| Formula | Symmetry | System | Functional | Remark | Result |
|---|---|---|---|---|---|
| Sr2MnFeO6 | P4/mmm | neutral Mn vacancy, 40-atom cell | DFT-r2SCAN | - | mean outward relaxation of the nearest neighbours around the defect 0.184 Å; largest displacement of a host atom 0.212 Å |
| ScNbP | Pnma | (010) surface, 7.1 Å film | vdW-DF3-opt1 | - | WF 3.81 eV |
| HfSTe | Pm | nanosheet, number of layers: 1 | r²SCAN+D3(BJ) | doubtful: the cells may differ in a second way, such as a distortion that only some of them made, so their differences needn't come from the stated change | cleaving energy 0.26 J/m^2 |
| In4Ga4As3Sb5 | P1 | neutral V_Ga (site 3 of 4), 32 atoms per supercell, pure elements as reference | WC | doubtful: it includes the strain energy of another functional's geometry | defect formation enthalpy ΔHf 2.01 eV |
| ordered Sr0.5Ca1.5Ge | Pmc21 | - | PET-OMat-S (machine-learned potential) | - | volume per atom 29.7 A^3/atom |
| fcc silver | - | - | DFT (LDA) | - | N(E) within ~0.2 eV of EF 0.268 states/eV per atom; average vF 14.11 10⁵ m/s |
| SrInClBr2 | P21/m | - | DFT-HSE06 | - | effective mass of electrons 0.88 m₀ |
| AgAl6 | I4/mmm | neutral Al vacancy (site 3 of 3), 35-atom cell | DFT-HSE06 | - | N(E) within ~0.4 eV of EF 0.293 states/eV per atom |
| CsPbAs | R3m | - | PET-OMAD-S+D3(BJ) (machine-learned potential) | - | volume per atom 34.2 A^3/atom |
| MgHfNiZn(110) slab | F-43m | 11.1 Å slab | DFT (LDA) | - | WF 4.26 eV |
| MgSc2N(11-20) slab | P63/mmc | 6.4 Å slab | HSEsol | - | theoretical VBM–CBM gap 0.00 eV |
| Ta2NbWS8 | P3m1 | V substituting for Ta (site 2 of 2), 1 in 6 | rVV10 | - | N(E) within ~0.4 eV of EF 0.456 states/eV per atom; near-EF spin polarization -5.31 %; total magnetic moment per cell 2.505 Bohr magnetons; maximum site-projected spin moment 1.213 Bohr magnetons |
| HfRh4Zn2Al | P4/mmm | Pt_Rh, 1 of 16 replaced | DFT-PBEsol | - | N(E) within ~0.4 eV of EF 0.217 states/eV per atom |
| pyrope (Mg3Al2Si3O12) | - | neutral Al_Si, 80-atom supercell | DFT-r2SCAN | - | total magnetic moment per cell 1 Bohr magnetons; maximum site-projected spin moment 0.104 Bohr magnetons |
| ordered In1.5Ga1.5Se4 | R-3m | neutral Ga_Se (next to 2 Ga and 2 In), 28 atoms per supercell, pure elements as reference | DFT-HSE06 | doubtful: it includes the strain energy of another functional's geometry | defect formation enthalpy ΔHf 0.87 eV |
| PdGaO2(11-20) slab | R-3m | 8.8 Å slab | vdW-DF3-opt2 | - | WF 4.97 eV |
| FePd3 | I4/mmm | - | DFT-r2SCAN | - | unit cell dimension a 3.880 Å; lattice parameter c 7.645 Å |
| Sr3ScTa2O9 | P-3m1 | Ba_Sr (site 2 of 2), 1 of 6 replaced | SevenNet-l3i5 (machine-learned potential) | - | substitution energy -0.03 eV |
| Zr3GeO8 | I-42m | Sr_Zr (8-fold site), 1 of 6 replaced | mBEEF | - | total magnetic moment per cell 2 Bohr magnetons; maximum site-projected spin moment 0.335 Bohr magnetons |
| HfPt2Ag | P4/mmm | neutral C_i, 32 atoms per supercell, pure elements as reference | DFT-r2SCAN | - | defect formation enthalpy ΔHf 2.38 eV |
| Ca2Mg2CuP3 | P63/mmc | neutral Ca-on-Mg antisite, 48-atom cell, from the pure elements | DFT (LDA) | doubtful: it includes the strain energy of another functional's geometry | defect formation enthalpy ΔHf -0.21 eV |
| HfW3N2 | P4mm | - | PET-OMat-S (machine-learned potential) | - | elastic stiffness coefficient c44 121.6 GPa; ν (Hill average) 0.301 |
| La2PbI2 | P-3m1 | nanosheet, number of layers: 1 | HLE17 | - | VBM depth below vacuum 5.73 eV |
| vacancy-ordered double perovskite rubidium hexaiodopalladate(111) slab | - | 6.4 Å slab | DFT-PBEsol | - | surface energy σ 0.07 J/m^2 |